clean copper (111) surface, tricarbonyl(trimethylenemethane)ruthenium adsorbed on a full inhibitor layer of CF3COOH (bound by CF3COOH → C2O2F3* + ½ H2; 6.1 per nm²), lateral cell area 1.48 nm², under 10 Pa of gas; transition-state theory on rev-vdW-DF2//r2SCAN+rVV10 (remark: not checked against measurements; with estimated vibrations); lg θeq for molecular adsorption at 250 °C, with no reactions considered -12.0
clean ruthenium (0001) surface, reaction HfCl4 → HfCl3* + Cl* at a full inhibitor layer of N,N-dimethylaniline (bound by PhNMe2 → C8H10N* + ½ H2; 1.9 per nm²), A = 1.57 nm² per cell; r2SCAN+rVV10 (remark: the inhibitors move aside, over an unknown barrier); partial charge of the reacting Hf atom at the transition state from Bader analysis 2.10 e; partial charge of the reacting Cl atom at the transition state from Bader analysis -0.57 e